DFT results

[r2SCAN+rVV10] monoclinic Mn2GeTaSe6 in P21/m, monoclinic: E_form = -0.69 eV/atom
[r2SCAN+rVV10] triclinic YNbF6 in P-1, triclinic: E_form = -3.78 eV/atom
[r2SCAN] LiYVO4 in Cmcm: E_form = -2.98 eV/atom
[r2SCAN] hexagonal Ti2GeO2 in P63/mmc, hexagonal: E_form = -2.12 eV/atom
[r2SCAN] rhombohedral Ca3NbO6 in R-3, rhombohedral: E_form = -2.98 eV/atom
[r2SCAN] NbGe3 in P2: E_form = -0.13 eV/atom
[r2SCAN+U+rVV10] trigonal Bi4Co4Ga4O21 in P-3, trigonal, ISPIN = 1: E_form = -1.34 eV/atom
[r2SCAN] tetragonal MnCoIr2 in P4/mmm, tetragonal: E_form = -0.18 eV/atom